rock salt CsH by DFT (r2SCAN) => electronic permittivity by r2SCAN 2.87
Al3SbSe4 in C2/m, no. 12 by DFT (r2SCAN) => electronic permittivity by r2SCAN 5.83
Ba4CdP4Zn in I222, no. 23 by DFT (r2SCAN) => electronic permittivity by r2SCAN 8.39
Li2O3Si in Cmc2_1, no. 36 by DFT (r2SCAN) => electronic permittivity by r2SCAN 2.56
S2ScTl in P-3m1, no. 164 by DFT (r2SCAN) => electronic permittivity by r2SCAN 8.13
O3PRb in P2_1/c, no. 14 by DFT (r2SCAN) => electronic permittivity by r2SCAN 2.31
F6MgSi in R-3, no. 148 by DFT (r2SCAN) => electronic permittivity by r2SCAN 1.84
O3Sb2 in Fd-3m, no. 227 by DFT (r2SCAN) => electronic permittivity by r2SCAN 4.12